Computed values

Task: estimate the vdW-DF-cx result for the barium strontium zinc oxide BaSrZn2O4 in Pmn2_1 (remark: doubtful: it includes the strain energy of another functional's geometry).
Answer: energy of mixing from SrZnO2 and BaZnO2 in the Pnma structure 10.75 meV/atom